First-principles data

Ag<sub>2</sub>Co<sub>7</sub>Sn<sub>2</sub>Bi in P3m1 was studied in SevenNet-0 (machine-learned potential), where its atomic volume equals 15 Å3/atom. Within MACE-MPA-0 (machine-learned potential), BiMn<sub>2</sub>ScO<sub>6</sub> in R3 (biaxial ε<sub>∥</sub> = -2.4%, (0001) plane) is found to have a ΔE vs. the undeformed cell of 12.09 meV per atom and an average in-plane normal stress (+ tensile, − compressive) of -6.654 GPa. Within DFT-PBE, NbRu2Al in Fm-3m is found to have a density of states N(E) averaged over approximately E<sub>F</sub> ± 0.2 eV of 0.075 states/eV per atom, a Hill-averaged shear modulus G<sub>H</sub> of 118.4 GPa, an E<sub>Hill</sub> of 303.3 GPa, a single-crystal elastic constant C11 of 399.5 GPa, a single-crystal elastic constant C12 of 146.3 GPa and a single-crystal elastic constant C44 of 113.2 GPa. ZnPbO<sub>2</sub> in P4mm was studied in HSE06@PBE, where its calculated lowest direct band-gap energy E<sub>dir</sub> equals 1.946 eV.